Simulation summary

r²SCAN predicts that an ultrathin sheet of In₂Ga₄Te₅Se (remark: doubtful) has an electron affinity of 3.54 eV. BEEF-vdW predicts that a neutral native As interstitial in In₆PAs₂Sb₃ [Cm] (periodic cell with 24 atoms) (remark: doubtful: the moment doesn't fit the electron count, so bands are partly filled on this k-mesh) has a theoretical gap between filled and empty levels of 0.000 eV. optPBE-vdW gives Rb₂ZrCl₄Br₂ [C2/m] (remark: doubtful) an electron effective mass of 2.23 electron masses. r²SCAN predicts that TbPtP [P6̄m2] has a magnetic moment of 2.04 μB per atom. GGA-PBEsol gives the (110) surface plane of Ti₃TaNb [C2/m] (thickness t = 9.6 Å) a density of states within about 0.2 eV of the Fermi level of 1.618 states/eV per atom. HSE03 predicts that the (101̄0) surface plane of Sc₄PtNi₂Au [R3̄m] (thickness t = 6.6 Å) has a theoretical band gap of 0.00 eV. r²SCAN+SOC gives the (112̄0) surface plane of Zr₂GaC [R3m] (thickness t = 8.2 Å) a density of states within about 0.2 eV of the Fermi level of 0.571 states/eV per atom. PBE0@PBE predicts that the (100) surface of Sr2HfSnO6 [I4/m] (5.7 Å film) has a theoretical smallest direct gap of 5.396 eV. r²SCAN predicts that neutral interstitial H in rock-salt lead polonide (32-atom host supercell, Po-rich regime) has a formation energy of 1.93 eV. r²SCAN gives the (112̄0) surface plane of BaOsF₆ [R3̄m] (thickness t = 7.5 Å) an electron affinity of 4.90 eV. GGA-PBEsol gives Pt₂Ga₂Al [P3̄m1] a volume of 16.1 Å³ per atom. optPBE-vdW predicts that Nb incorporated on the Hf sublattice in Hf₂TiTaN [P4/mmm] (site fraction 1/12) (remark: doubtful: it includes the strain energy of another functional's geometry) has a substitution energy of 0.33 eV. GGA-PBEsol predicts that a neutral Ti-on-Hf antisite defect (4-fold site) in Hf₂Ti₆C₅ [Cm] (periodic cell with 26 atoms) has a density of states within about 0.4 eV of the Fermi level of 0.499 states/eV per atom. v2-sregTM gives B2 RhZn a density of states within about 0.2 eV of the Fermi level of 0.624 states/eV per atom and a mean Fermi velocity of 5.642 10⁵ m/s. r²SCAN+SOC predicts that Al incorporated on the Zn sublattice in Y₅AgZn₂ [Fmmm] (site fraction 1/8) has a density of states within about 0.4 eV of the Fermi level of 1.032 states/eV per atom. r²SCAN predicts that Os₂PO₅ [I4₁/amd] has a formation energy of -1.06 eV per atom. PET-OMat-S (machine-learned potential) predicts that a neutral Ge vacancy (next to 3 Au) in Ba4Au5Ge3 [Cm] (36-atom cell, from the pure elements) has a formation energy of 0.92 eV. LDA gives Ga₄NP₃ [R3m] a theoretical gap between filled and empty levels of 0.000 eV. HSE predicts that Ge incorporated on the Mn sublattice in MnGa₄ [R3̄m] (site fraction 1/6) has a density of states within about 0.4 eV of the Fermi level of 0.282 states/eV per atom, a spin polarisation near the Fermi level of 3.09 %, a net spin moment of the cell of 2.16 μB and a largest spin moment on one atom of 2.940 μB. MACE-MPA-0 (machine-learned potential) gives the (101) surface plane of Sc₃RhCo₂ [P4/mmm] (thickness t = 8.9 Å) a surface energy of 1.94 J/m². SevenNet-l3i5 (machine-learned potential) predicts that In substituting for Zn (next to 2 Cu and 10 Zn) in CuZn8 [I4/mmm] (1 in 24) has a substitution energy of 0.57 eV. HSEsol predicts that Li incorporated on the Nb sublattice in A15 Nb₃Te (site fraction 1/24) has a density of states within about 0.4 eV of the Fermi level of 0.417 states/eV per atom. HSE predicts that a neutral Zr-on-Zn antisite defect in ZrCu₂Zn [Fm3̄m] (32-atom supercell, elemental reference states) (remark: doubtful: it includes the strain energy of another functional's geometry) has a formation energy of 2.17 eV. SevenNet-0 (machine-learned potential) predicts that the (11-20) surface of RbCaCO3F [P-6m2] (5.1 Å film) has a surface energy of 0.36 J/m².